DFT results

Compound	Space group	Theory	Result
γ0-lithium magnesium orthosilicate	-	r2SCAN	effective electron mass in the b direction 0.50 m0; conduction-band effective mass at 16° from the normal to the (001) plane 0.52 m0; electron effective mass m_e* at 16° from a 0.53 m0
Y2ScVO6	No. 146	r2SCAN+U	ab-plane effective electron mass 23 m0; c-axis electron effective mass 5.6 m0